Simulation summary

## PbF2(111) on a GaAs(111)B substrate, coincidence cell 2
r²SCAN+rVV10 results
separation work: 0.463 J/m²
minimum distance across the interface d_min: 1.91 Å
interface dipole: -0.658 eV

## (001)-oriented ErZrIr6 surface [P4/mmm]
DFT-r2SCAN results
surface energy σ: 2.50 J/m²

## LaS(100) on a fcc Co(111) substrate
r²SCAN+rVV10 results
separation work: 2.06 J/m²
minimum distance across the interface d_min: 2.59 Å
interfacial contact potential: -3.16 eV

## BiScHf2O8 [P2]
DFT-PBEsol results
bulk modulus B: 155 GPa

## hexagonal BN(0001) on a ZnTe(110) substrate
r²SCAN+rVV10 results
separation work: 0.218 J/m²
minimum distance across the interface d_min: 3.63 Å
interface dipole: -0.156 eV

## ZnSe(110) on a cubic HfO2(110) substrate
r²SCAN+rVV10 results
separation work: 0.713 J/m²
minimum distance across the interface d_min: 1.86 Å
interface dipole: 1.91 eV

## F-43m CdS(110) on P4mm BaTiO3(110), fit 2
r²SCAN+rVV10 results
separation work: 1.14 J/m²
minimum distance across the interface d_min: 2.46 Å
interface dipole: 1.03 eV

## ZnGeAs2(100)/AgAuF4(100) interface
r²SCAN+rVV10 with HSE06 band edges results
band offset VBM(film) − VBM(substrate): 1.01 eV
band offset CBM(film) − CBM(substrate): -0.272 eV

## Y4C5(010) on a SrS(100) substrate
r²SCAN+rVV10 results
remark: this method failed a lab check: work of separation
separation work: 0.819 J/m²

## Y3Au on amorphous ZrO2
DFT-r2SCAN results
remark: a learned potential made the glass
vacuum WF of the gate electrode with the dielectric removed: 3.13 eV

## BaAg5(10-10) on a PtGe2(010) substrate
r²SCAN+rVV10 results
separation work: 2.03 J/m²
minimum distance across the interface d_min: 2.49 Å
interfacial contact potential: -1.88 eV

## DyCl3(021) on a PbTe(100) substrate
r²SCAN+rVV10 results
separation work: 0.145 J/m²
minimum distance across the interface d_min: 3.54 Å
interface dipole: -0.116 eV

## NaF(100) on a K2PtS2(013) substrate, coincidence cell 2
r²SCAN+rVV10 results
separation work: 0.398 J/m²
minimum distance across the interface d_min: 2.64 Å
interface dipole: -0.588 eV

## MnFe6CoRhPt [P4mm]
DFT-r2SCAN results
modulus of rigidity: 85 GPa
Young's modulus (Y): 223 GPa

## P63/mmc V2GaC(0001) on Pna21 ZnSiN2(010), fit 2
r²SCAN+rVV10 results
remark: this method failed a lab check: work of separation
separation work: 3.40 J/m²

## hexagonal MoTe2(0001)/MoO3(100) interface
r²SCAN+rVV10 with HSE06 band edges results
band offset VBM(film) − VBM(substrate): 2.81 eV
band offset CBM(film) − CBM(substrate): 0.811 eV